{"compound": "RuF adsorbed on Ru/Si-terminated CsCl-type RuSi(110)", "method": "rev-vdW-DF2", "shortest Ru–Si bond length between adsorbate and surface [Å]": 2.27, "nearest-neighbour distance from adsorbate Ru to surface Ru [Å]": 2.62, "ruthenium–fluorine bond length in the adsorbate [Å]": 1.87}